{"compound": "HfO2", "space_group": "Pca2_1", "system": "carbon–fluorine defect pair (C_O–F_O), charge +2, spin 1/2, on the O site with 3 Hf at a mean 2.10 Å and the O site with 3 Hf at a mean 2.10 Å, about C1 symmetry, nucleus: O with 1 C at 1.43 Å and 2 Hf at 2.06 to 2.19 Å, 1.43 Å from the atom with the most spin", "method": "r²SCAN on HSE06 geometries", "remark": "the electron may be partly the host's own", "¹⁷O quadrupole coupling constant [MHz]": -6.91, "integrated spin magnetization in the atom's Voronoi volume [electrons]": 0.133}
{"compound": "corundum (Al2O3)", "system": "chlorine–yttrium defect pair (Cl_O–Y_Al), charge +2, spin 1/2, about C1 symmetry, nucleus: O with 4 Al at 1.87 to 2.01 Å, 2.47 Å from the atom with the most spin", "method": "r²SCAN on HSE06 geometries", "remark": "the sign means little, as η is near 1", "¹⁷O quadrupole coupling constant [MHz]": -0.91}